DFT results

Task: estimate the transition-state theory on optB88-vdW//r²SCAN+rVV10 (no better than guessing on published processes) result for the initial uptake of MoCl5 after the inhibitor aniline (100 Pa; a full layer wherever it stays) on Cu₂O(100) (native Cu oxide model, 5.6 bridging OH/nm²) vs. a-SiO₂ (4.1 OH/nm²) (precursor gas at 10 Pa) (remark: r2SCAN+rVV10 missed its lab check on sticking probabilities; first steps on ideal surfaces, not a film's selectivity; one patch of a glass that a learned potential made; the slab has a lower form; this approach missed its lab check on selectivity; uptake on SiO2 may be too low; uptake on oxidised Cu is rough).
Answer: log10(rate on oxidised Cu / rate on SiO₂) at 250 °C -17.2, log10(rate on oxidised Cu / rate on SiO₂) at 400 °C -13.9 and log10(rate on oxidised Cu / rate on SiO₂) at 550 °C -11.4

Q: What does r2SCAN give for an O atom (bonded to 1 In, 1 Ga and 1 Zn; 2.66 Å from the defect) at an O vacancy (charge 0; the missing O was bonded to 2 In and 2 Zn; nearest metals Zn at 1.7 Å, In at 1.9 Å, In at 2.1 Å, Zn at 2.6 Å and Zn at 3.2 Å) in amorphous InGaZnO₄ quenched at 270 K/ps (remark: such values missed their lab check; a learned potential made the glass)?
A: The ¹⁷O quadrupole coupling C_Q (eQV_zz/h) is 5.34 MHz and the asymmetry parameter of the nuclear quadrupole interaction is 0.56.

Task: estimate the LAK ΔSCF on r²SCAN geometries result for an In atom (neighbours O at 2.05, 2.09, 2.14 and 2.20 Å; H at 1.85 Å; nearest metal In at 3.08 Å; 1.85 Å from the defect) at interstitial H (charge -1; as H on metal; nearest metals In at 1.9 Å, In at 2.1 Å, In at 2.9 Å, In at 3.0 Å and Zn at 3.4 Å) in a-InGaZnO (In:Ga:Zn = 4:1:1) (remark: not checked against measurements; a learned potential made the glass; usually not the lowest form at this charge; without the cell's charged background, about 0.2 eV higher per unit of positive charge).
Answer: core-electron binding energy shift ΔCEBE of In 3d from the In mean in the defect-free film -0.09 eV

Task: estimate the DD-PBE0 result for one added water molecule (whole or as two hydroxyls) in amorphous In-Ga-Zn oxide (In:Ga:Zn = 2:1:1) (at a site beside a void where it rests at charge 0 as two hydroxyls, with O bonded to Ga at 1.99 Å, In at 2.17 Å, In at 2.49 Å, and O bonded to In at 2.04 Å, In at 2.15 Å, Fermi level at the conduction band minimum, against water vapour) (remark: a learned potential made the glass; not checked against measurements, and a related check on crystals missed; without dispersion; one site in one model).
Answer: energy of formation for charge state 0 -1.47 eV

Q: What does r²SCAN + Landauer transport give for the B20 CoSi(001) / 7 atomic planes of Ta-terminated rock-salt TaN(111) / B20 CoSi(001) junction (written from the bottom layer up, lattice-matched with 5:12:5 surface cells, strains up to 2.7%, close-packed rows misoriented by 7° at the lower interface and 7° at the upper) (remark: this method missed its lab check on sharp joins of pure metals; an idealized interface; may not be converged; sensitive to the cell, as the crystal has few channels)?
A: The AR_↑ is 96.4 fΩ m² and the specific resistance for spin-down electrons is 102 fΩ m².

Q: What does RPBE give for an undercoordinated O with one Hf neighbor near the interface of amorphous HfO₂ on monolayer WSe₂ (1.2 Å into the amorphous HfO2 from interface 1, total charge 0, reaction: O-H + H′2 → O-H′ + HH′) (remark: one path at one site in one model; not checked against measurements)?
A: The reaction energy, ΔE is 0.00 eV.

Q: What does r²SCAN+rVV10 give for (2,4-dimethylpentadienyl)(ethylcyclopentadienyl)ruthenium adsorbed on dimerized Si(100)-(2×1) surface saturated with one H atom per dimer atom (A = 1.18 nm² per cell) (remark: crowded by its periodic images)?
A: The Δμz of the cell on adsorption, with z along the outward normal and positive meaning positive end outward is 0.33 e Å, the shift in the adsorption energy due to zero-point vibrations is 0.01 eV and the harmonic entropy change of adsorption, ΔS_ads(250 °C, 1 bar) is -189 J/(mol K).

Task: estimate the RPBE//rev-vdW-DF2 result for the reaction SiFI2* → SiI2* + F* on Si-terminated Mo3Si(110) (remark: not checked against measurements).
Answer: reaction energy with each species adsorbed separately 0.42 eV